DFT results

At the HISS+SOC level, the (100) surface of In5AsSb4 (I-4) (20.3 Å film) shows a computed bandgap energy of 0.96 eV.
According to HSE06, Ti₃SiO(110) (Cmcm) (11.9 Å thick film) has a computed bandgap energy of 0.00 eV.